Computed values

MgCdTe2 (I-42d) by r²SCAN+rVV10 -> mean Mg on-site force constant 81 N/m, mean Cd on-site force constant 76 N/m, mean Te on-site force constant 100 N/m
C16 Zr2Ni by r²SCAN -> mean Zr on-site force constant 105 N/m, mean Ni on-site force constant 95 N/m
sidorenkite (sodium manganese carbonophosphate) by r²SCAN+U -> mean Na on-site force constant 53 N/m, mean Mn on-site force constant 151 N/m, mean C on-site force constant 898 N/m, mean P on-site force constant 1013 N/m, mean O on-site force constant 348 N/m
nevskite (BiSe) (P-3m1) by r²SCAN+rVV10 -> mean Bi on-site force constant 83 N/m, mean Se on-site force constant 68 N/m